HfTaNbWC4 (space group Cm) by GGA-PBEsol → bulk modulus K 326 GPa
Al2Pd4YCa (space group P-6m2), substitutional Ta on the Y site, 1 of 4 replaced by SevenNet-0 (machine-learned potential) → energy of substitution 2.1 eV
La2Ni4InGa3 (space group P-4m2), neutral Ni-on-Ga antisite (4-fold site), 30-atom cell by HSE → electronic density of states near the Fermi level (within about 0.4 eV) 0.567 states/eV per atom
SnSi5C6 (space group R3), substitutional N on the C site (site 2 of 4), 1 of 24 replaced by GGA-PBEsol → energy of substitution 0.3 eV
ordered Hf0.75Ti0.25Te2, substitutional Bi on the Te site (next to 3 Hf) in a sheet, 1 of 24 replaced by r²SCAN → unit-cell edge length a 7.899 Å, thickness excluding van der Waals radii 3.699 Å, average bond length at the dopant site (3 nearest neighbors) 2.975 Å, relative variation of the area per atom -0.394 %
CdPb2S2Se (space group I4/mmm) by PET-OMat-S (machine-learned potential) → C44 14.32 GPa, isotropic Poisson ratio (VRH) 0.303
GaNiSc2(110) surface (space group P4/mmm), 4.5 Å slab by HISS (remark: doubtful: it includes the strain energy of another functional's geometry) → specific surface energy 1.4 J/m2
CsInBr3 (space group P-1) by PET-OMAD-S (machine-learned potential) → E_form -1.3 eV per atom
ordered Mg0.5Cd0.5S0.75Se0.25 (space group Cmmm) by HLE16 → calculated widest gap in the density of states around EF 1.152 eV, calculated energy gap between occupied and unoccupied states 1.152 eV
Ga17CdAg18Ca9 (space group I4mm) by r²SCAN → electronic density of states near the Fermi level (within about 0.4 eV) 0.465 states/eV per atom
SnHfS4 (space group P21/m) by SevenNet-0+D3(BJ) (machine-learned potential) → bulk modulus K 39 GPa
Sn4AgSe5(110) surface (space group I4/m), 6.5 Å slab by HSE → work function 4.6 eV